Computed values

PBEsol gives Mo1 Ni2 Si4 Zr1 (space group P4mm) a theoretical band gap of 0.00 eV. HSE06+D3(BJ) gives Sb2Si3S9 (space group P63/m) (+2% biaxial strain in the (0001) plane) a theoretical smallest direct gap of 2.875 eV. r²SCAN gives Ag1 Ca1 F1 Te1 (space group P4/nmm) (uniaxial [001] strain of +1%) a mean electron mass of 0.26 m_e. BEEF-vdW gives M'-yttrium orthotantalate ([100]–[010] shear strain: +3.6%) an energy relative to the unstrained cell of 3.182 meV/atom and a shear stress of 2.219 GPa. PBEsol gives Mg2CuAlS4 (space group I-42m) (remark: without LO-TO splitting) a top optical phonon of 421 cm-1. r²SCAN predicts that CaLaBiZrO6 (space group R3) (on the lattice of SrLaBiZrO6) has a median energy of the optical transitions of 7.456 eV. PET-OMat-S (machine-learned potential) predicts that wurtzite mercuric sulfide has a shear modulus (Hill average) of 16.01 GPa, a Young's modulus (Hill average) of 43.40 GPa, an elastic constant C11 of 72.07 GPa, an elastic constant C12 of 42.42 GPa, an elastic constant C13 of 34.63 GPa and an elastic constant C33 of 84.25 GPa. PBEsol predicts that Ge1 Nb1 O4 (space group Cmmm) ((001) plane strained biaxially by -2%) has a density of states within about 0.2 eV of the Fermi level of 0.250 states/eV per atom, an energy relative to the unstrained cell of 12.18 meV/atom and a mean in-plane stress, positive in tension of -9.070 GPa. r2SCAN-L predicts that Ag2 Pt1 Ti1 (space group P4/mmm) (remark: doubtful: it includes the strain energy of another functional's geometry) has an energy of formation of -0.13 eV/atom. GLLB-SC gives Ba1 O3 Sr3 (space group Imm2) ((001) plane strained biaxially by -1%) a theoretical band gap of 1.26 eV. r2SCAN+rVV10 predicts that Pb2 S3 Sn1 (space group Amm2) (uniaxial [001] strain of -0.5%) has a volume of 25.1 Å³/atom. BEEF-vdW gives MnAu5 (space group Pmmn) (+2.4% biaxial strain in the (100) plane) a net moment of 0.71 μB/atom. r2SCAN+rVV10 predicts that YRh3B2 (space group P6/mmm) (remark: doubtful: it includes the strain energy of another functional's geometry) has an energy of formation of -0.77 eV/atom. HSE06+D3(BJ) gives Nb3 S4 Se4 Ti1 (space group P3m1) (pressurized to 4.5 GPa) a volume of 18.3 Å³/atom. r2SCAN+rVV10 gives S3 Sb4 (space group R-3m) ((0001) plane strained biaxially by +2%) a strain normal to the (0001) plane of -3.298 %. MEAM (force field) gives fcc Ir (space group Fm-3m) (+4.5% shear strain between [110] and [001]) an energy relative to the unstrained cell of 24.15 meV/atom and a shear stress of 12.15 GPa. r²SCAN predicts that Co2 Fe5 Ni1 (space group I4/mmm) has a volume of 11.5 Å³/atom. r2SCAN+D3(BJ)-ATM gives α-quartz silicon dioxide an energy of formation of -3.04 eV/atom. Experiment gives SiO2 (P3221) a formation enthalpy of -910.94 kJ/mol (alpha quartz). MACE-MPA-0 (machine-learned potential) predicts that BaAu2SiS3Se (space group P1) has a volume of 27.1 Å³/atom. PET-OMat-S (machine-learned potential) gives Ru2Ni9As (space group P4/mmm) an energy of formation of 0.06 eV/atom. AM05 gives Mg3 Mn1 O4 (space group Cmmm) (fixed Mg3CuO4 cell) a largest spin moment on one atom of 4.371 μB. PBEsol gives Pd2Co3Pt2Ni (space group I-4m2) (+1.5% biaxial strain in the (100) plane) a net moment of 0.98 μB/atom. r²SCAN gives Li2I3BrF2 (space group I4mm) (remark: doubtful: the gap is so narrow that the bands may be crossed or inverted) a theoretical band gap of 0.12 eV. HSE06 predicts that Co3 Fe3 Pt4 (space group P3m1) has an energy of formation of -0.21 eV/atom. r²SCAN gives Pt (space group R-3m) (-2% biaxial strain in the (0001) plane) a lattice constant a of 2.693 Å, a lattice constant c of 21.63 Å, a density of 21.47 g/cm³, a mean distance to the nearest neighbour of 2.693 Å, a shortest distance from Pt to its first shell of neighbours of 2.693 Å and a longest distance from Pt to its first shell of neighbours of 2.873 Å. Experiment gives unstrained Pt (fcc, Fm-3m) a density of 21.4 g/cm³ (293 K). r²SCAN gives Al1 Ti1 Zn1 (space group P63/mmc) a lattice constant a of 4.251 Å, a lattice constant c of 5.867 Å, a density of 5.072 g/cm³, a mean distance to the nearest neighbour of 2.589 Å, a shortest distance from Zn to its first shell of neighbours of 2.454 Å and a longest distance from Zn to its first shell of neighbours of 2.454 Å. r²SCAN gives Cs2BaZn2Te4 (space group C2/m) a shear modulus (Hill average) of 10.33 GPa, a Young's modulus (Hill average) of 25.57 GPa, a Poisson's ratio (Hill average) of 0.238, a longitudinal speed of sound in a polycrystal of 2.497 km/s and a transverse speed of sound in a polycrystal of 1.464 km/s. PBEsol gives Nb2AuAl (space group I4/mmm) a volume of 16.4 Å³/atom. SOGGA predicts that Hg3 S4 Te2 Zn3 (space group P3m1) has a volume of 24.6 Å³/atom. PBEsol predicts that Fe1 Ir3 (space group Cmcm) ((001) plane strained biaxially by +2%) has a longest distance from Ir to its first shell of neighbours of 2.807 Å and a strain normal to the (001) plane of -1.472 %. BEEF-vdW predicts that C2 Si5 Sn3 (space group Cm) (uniaxial [010] strain of +2%, laterally clamped) has a density of states within about 0.2 eV of the Fermi level of 0.219 states/eV per atom. r²SCAN predicts that Cu2 Hf1 S1 Se2 (space group C2/m) (uniaxial [010] strain of -2.4%) has a volume of 20.0 Å³/atom.